[optB88-vdW] Ba2Pt3CuGe4 in C222, no. 21: average DOS within approximately ±0.4 eV of the Fermi level = 0.508 states/eV per atom
[MACE-MPA-0 (machine-learned potential)] Sr2PtNi3Ge4 in C222, no. 21, Cu(Ni) center (4-fold site), 1 of 9 replaced: substitution energy E_sub = 0.2 eV